First-principles data

Li on Al's site next to a vacancy of N in wurtzite AlN (space group P63mc) (charge -1, atom: Al with 3 N at 1.89 to 1.90 Å, 1.9 Å from the defect) was studied in r2SCAN (remark: the vacancy's electrons may be shared out unevenly), where its Bader charge of Al (ground state) equals 1.81 e and its change in the Bader charge of Al (from the perfect crystal) equals -0.59 e.